DFT results

Task: estimate the DFT (PBEsol) result for monoclinic Ga6MnZn6 (C2/m, No. 12).
Answer: heat of formation 0.0 eV atom⁻¹

Task: estimate the DFT (PBEsol) result for the (001) surface of ScNbGe (I4/mmm) (7.4 Å film).
Answer: theoretical energy gap 0.0 eV

Q: What does r²SCAN+D4 give for trigonal CaMg5P4(11-20) surface (P-3m1, No. 164) (8.4 Å slab)?
A: The VBM depth below vacuum is 4.6 eV.

Q: What does HISS give for tetragonal Ge6Ir4Y(100) surface (I-42m, No. 121) (9.9 Å slab)?
A: The DOS within ~0.2 eV of EF is 0.252 states/eV per atom.

Q: What does optB88-vdW give for Y3PdZn2 (P4/mmm) (remark: doubtful: it includes the strain energy of another functional's geometry)?
A: The heat of formation is -0.6 eV atom⁻¹.

Q: What does DFT-LDA give for orthorhombic MgNiO3 (Pnma, No. 62)?
A: The DOS within ~0.4 eV of EF is 0.441 states/eV per atom.

Task: estimate the HSE06 hybrid DFT result for monoclinic Ac4Ag3CuO4S3Se (Cm, No. 8).
Answer: formation energy referenced to the I4mm phases of Ac4Cu4O4SeS3 and Ac4Ag4O4SeS3 8.992 meV atom⁻¹

Q: What does r²SCAN+rVV10 give for orthorhombic LaNiPtScZn4 (Amm2, No. 38)?
A: The DOS within ~0.4 eV of EF is 0.483 states/eV per atom and the formation energy referenced to the Amm2 phases of La2PtNiZn4 and Sc2PtNiZn4 is 47.08 meV atom⁻¹.

Q: What does r2SCAN meta-GGA give for a neutral O vacancy (site 7 of 8) in triclinic CsH5O8P2 (P-1, No. 2) (supercell of 32 atoms)?
A: The theoretical max. energy gap near EF is 6.418 eV and the theoretical highest occupied to lowest unoccupied eigenvalue gap is 6.418 eV.

Task: estimate the PBEsol+DMFT result for neutral Nb on the vanadium site in orthorhombic N4NbTa2V (Pmm2, No. 25) (supercell of 32 atoms).
Answer: largest screened d-shell local moment in the paramagnetic phase 0.077 Bohr magnetons and maximum equal-time d-shell moment 1.677 Bohr magnetons

Task: estimate the DFT (PBEsol) result for ZrTi2Ir (Ama2).
Answer: DOS within ~0.4 eV of EF 1.295 states/eV per atom and max. Γ phonon freq. (computed cell) 296.0 cm⁻¹

Task: estimate the HSE06 hybrid DFT result for an Y-on-Ba substitution in orthorhombic Ba2CuO3 (Immm, No. 71) (doped with 25% yttrium).
Answer: DOS within ~0.4 eV of EF 0.196 states/eV per atom

Q: What does r²SCAN+SOC give for a neutral Sc vacancy (13-fold site) in triclinic Sc3Se (P1, No. 1) (32-atom supercell, Sc-rich conditions) (remark: doubtful: it includes the strain energy of another functional's geometry)?
A: The formation enthalpy is 1.2 eV.

Q: What does SevenNet-l3i5 (machine-learned potential) give for orthorhombic Co4FeIr (Pmmm, No. 47) (remark: not the ground state; without LO-TO splitting)?
A: The maximum zone-center phonon frequency (no LO-TO splitting) is 274 cm⁻¹.

Task: estimate the r2SCAN meta-GGA result for orthorhombic AlCrSe3 (Cmc21, No. 36) (remark: doubtful: it includes the strain energy of another functional's geometry).
Answer: heat of formation -0.9 eV atom⁻¹

Task: estimate the OFR2 result for neutral interstitial Te in tetragonal CdTe5Zn4 (I-4, No. 82) (30-atom cell, μi = μi(pure element)) (remark: doubtful: it includes the strain energy of another functional's geometry).
Answer: formation enthalpy 2.1 eV

Q: What does DFT (PBEsol) give for monoclinic Al2CuLaPt4 (C2/m, No. 12)?
A: The DOS within ~0.4 eV of EF is 0.417 states/eV per atom.

Q: What does DFT-LDA give for a Hf-on-Cu substitution in cubic CuPt7 (Fm-3m, No. 225) (1 of 4 replaced) (remark: doubtful)?
A: The DOS within ~0.4 eV of EF is 1.063 states/eV per atom.

Q: What does HSE06 hybrid DFT give for a neutral Mg vacancy in hexagonal C2InMgZr4 (P-6m2, No. 187) (32-atom cell, μi = μi(pure element)) (remark: doubtful: it includes the strain energy of another functional's geometry)?
A: The formation enthalpy is 1.9 eV.

Task: estimate the r²SCAN+rVV10 result for the (11-20) surface of ScCu4P2 (R-3m) (5.9 Å film).
Answer: vacuum work function 4.6 eV

Q: What does r²SCAN+D3(BJ) give for trigonal beryllium selenide (P-3m1, No. 164)?
A: The lattice constant a is 3.633 Å and the unit-cell parameter c is 6.377 Å.

Q: What does DFT (PBEsol) give for an Y-on-Tb substitution in L12 TbTl3 (doped with 25% yttrium) (remark: not the ground state)?
A: The lattice constant a is 4.682 Å, the mean dopant-site bond length (CN = 12) is 3.312 Å and the change in cell volume per atom is -0.086 %.

Task: estimate the PET-OMat-S (machine-learned potential) result for a Cu-on-Ti substitution in cubic titanium carbide (1 of 16 replaced).
Answer: substitution energy 5.9 eV

Q: What does DFT (PBEsol) give for orthorhombic Fe2GaMn(010) surface (Immm, No. 71) (4.0 Å slab)?
A: The magnetic moment is 2.0 μB per atom.

Task: estimate the PET-OMat-S (machine-learned potential) result for Cu3AgCd2Si2Te8 (C2).
Answer: heat of formation -0.2 eV atom⁻¹

Q: What does r²SCAN+D3(BJ)-ATM give for tetragonal calcium silicon nitride(110) surface (I-42d, No. 122) (9.2 Å slab)?
A: The VBM depth below vacuum is 4.6 eV.

Task: estimate the r2SCAN meta-GGA result for a neutral In vacancy in trigonal GaInP2 (P3m1, No. 156) (36-atom cell, μi = μi(pure element)) (remark: doubtful).
Answer: formation enthalpy 4.2 eV

Q: What does r2SCAN meta-GGA give for a slab cut parallel to the (101) plane of Cu4Ni2Y (~8 Å thick, indexed on the ordered crystal's axes, outermost Cu replaced by Ag)?
A: The DOS within ~0.2 eV of EF is 0.553 states/eV per atom.

Q: What does r2SCAN meta-GGA give for tetragonal NiY2Zn7 (P-4m2, No. 115)?
A: The lattice constant a is 4.077 Å and the unit-cell parameter c is 10.36 Å.

Task: estimate the optB88-vdW result for orthorhombic Ag2Au3Cu3In6Sn2 (Fmm2, No. 42).
Answer: theoretical energy gap 0.0 eV

Q: What does HSEsol+SOC give for tetragonal MgRbSb(100) surface (P4/nmm, No. 129) (21.8 Å slab) (remark: doubtful: it includes the strain energy of another functional's geometry)?
A: The specific surface energy is 0.4 J/m2.

Q: What does HISS give for trigonal Cu2Ni3Ru(11-20) surface (P3m1, No. 156) (5.1 Å slab)?
A: The magnetic moment is 0.8 μB per atom.